First-principles data

Compound; System; Method; Remark; Shortest bond from adsorbate Ru to surface Pd [Å]
RuCp2 on bare Pd(111); undissociated, 0.95 molecules/nm²; vdW-DF2; partly dissociated, with a bond stretched by over 18%; 2.62